Simulation summary

At the DFT-PBEsol level, CsKNa2S2 in P4mm shows a conduction-band effective mass of 0.29 m_0.
According to DFT-r2SCAN, cubic Hf3Te in Pm-3n, No. 223 has an average DOS within approximately ±0.2 eV of the Fermi level of 1.068 states/eV per atom.
According to DD-r²SCANH, trigonal LiI in P-3m1, No. 164 (uniaxial strain ε = -1% along [1-100]) has a calculated band gap Eg of 6.70 eV. In experiments on unstrained LiI (Fm-3m), the band gap is 5.9 eV.
According to DFT-PBEsol, monoclinic AlInSe2 in Cm, No. 8 (remark: doubtful: it relaxed to a cell whose proportions differ from the given one's by over 8%; without LO-TO splitting) has a top zone-centre optical mode of 342 1/cm.
At the PET-OMat-S+D3(BJ) (machine-learned potential) level, orthorhombic HfO2 in Pnma, No. 62 shows an average lattice thermal conductivity at 300 K of 13.02 W/m·K and a mean phonon thermal conductivity κph at 300 K, excluding phonon-isotope scattering of 13.07 W/m·K. In experiments on HfO2 (phase not stated), the thermal conductivity is 1.7 W/(m K) (typical insulator ceramic).
According to DFT-PBEsol, trigonal Sr3FeNb2O9 in P-3m1, No. 164 has a ρ_calc of 5.668 g/cm³, an average nearest-neighbor distance of 2.132 Å, a cell length a of 5.632 Å, a unit-cell parameter c of 6.917 Å and an average distance from the Sr site to its 12 nearest neighbors of 2.819 Å.
According to DFT (LDA), orthorhombic Y2IrSi in Amm2, No. 38 has an atomic volume of 20.7 Å3/atom.
At the HSE03 level, tetragonal Sc4Zr2ZnGaC2 in I4/mmm, No. 139 shows a transverse wave speed cT in a polycrystalline solid of 4.517 km s⁻¹ and a Debye temperature derived from elastic moduli of 565.5 K.
According to SCAN+rVV10, SrPdAg4 in P-6m2 has an E_form of -0.27 eV per atom.
At the DFT-PBEsol level, orthorhombic AgCuAl6 in Cmmm, No. 65 shows an average DOS within approximately ±0.2 eV of the Fermi level of 0.300 states/eV per atom.
According to PBE0, rhombohedral InGaO3 in R3c, No. 161 (under biaxial strain of -0.75% in the (0001) plane) has a calculated band gap Eg of 4.23 eV. When unstrained InGaO3 (β-Ga2O3 type, C2/m) is measured, the band gap is 3.3 eV (approximate).
At the DFT-r2SCAN level, rhombohedral AlCl3 in R-3c, No. 167 shows an E_form of -1.64 eV per atom. In experiments on AlCl3 (C2/m), the formation enthalpy is -704.2 kJ/mol (298.15 K).